| compound | symmetry | functional | remark | top of the phonon spectrum, neglecting LO/TO splitting [cm^-1] | zero-point vibrational energy (ZPVE) [eV atom⁻¹] | lattice vibrational entropy at T = 298 K per mol of formula units [J/(mol K)] |
|---|---|---|---|---|---|---|
| sigma-phase Nb2Al | - | rev-vdW-DF2 | - | 385 | 0.038 | 85.6 |
| trinickel boride | Pnma | rev-vdW-DF2 | - | 632 | 0.052 | 93.2 |
| copper diphosphide | P21/c | rev-vdW-DF2 | - | 476 | 0.047 | 78.6 |
| Nb7P4 | C2/m | rev-vdW-DF2 | - | 440 | 0.043 | 285.2 |
| antifluorite diiridium phosphide | - | rev-vdW-DF2 | - | 420 | 0.037 | 93.9 |
| rutile NiF2 | P42/mnm | rev-vdW-DF2 | open d shells are described poorly without a U | 485 | 0.051 | 68.1 |
| TaI4 | P-1 | rev-vdW-DF2 | - | 195 | 0.017 | 250.7 |
| rhodium(V) fluoride | P21/c | rev-vdW-DF2 | open d shells are described poorly without a U | 706 | 0.057 | 153.4 |
| W3O8 | Pbam | rev-vdW-DF2 | - | 936 | 0.072 | 200.4 |
| rutile ruthenia | - | rev-vdW-DF2 | open d shells are described poorly without a U | 697 | 0.075 | 45.7 |
| Ti3P-type Nb3Si | - | rev-vdW-DF2 | - | 411 | 0.040 | 111.5 |
| zinc-blende copper monochloride | F-43m | rev-vdW-DF2 | has imaginary modes | 250 | 0.025 | 88.9 |
| Sc7P3 | P63mc | rev-vdW-DF2 | - | 356 | 0.038 | 287.4 |
| molybdenum trichloride oxide | P21/c | rev-vdW-DF2 | has imaginary modes; open d shells are described poorly without a U | 1010 | 0.044 | 162.1 |
| D88 Zr5Si3 | - | rev-vdW-DF2 | - | 366 | 0.039 | 222.6 |
| B3 aluminum monophosphide | - | rev-vdW-DF2 | has imaginary modes | 436 | 0.055 | 43.2 |
| D022 titanium trialuminide | - | rev-vdW-DF2 | - | 372 | 0.046 | 91.6 |
| zirconium disilicide | Cmcm | rev-vdW-DF2 | - | 432 | 0.047 | 70.1 |
| ScCl3 | R-3 | rev-vdW-DF2 | has imaginary modes | 356 | 0.034 | 133.1 |
| nickel trialuminide | Pnma | rev-vdW-DF2 | - | 401 | 0.043 | 101.3 |
| Co3C | Pnma | rev-vdW-DF2 | - | 620 | 0.051 | 92.6 |
| Sc4C3 | I-43d | rev-vdW-DF2 | - | 636 | 0.062 | 130.3 |
| WC-type ruthenium monocarbide | - | rev-vdW-DF2 | has imaginary modes | 667 | 0.061 | 42.6 |
| niobium(IV) iodide | Cmc21 | rev-vdW-DF2 | - | 231 | 0.019 | 237.9 |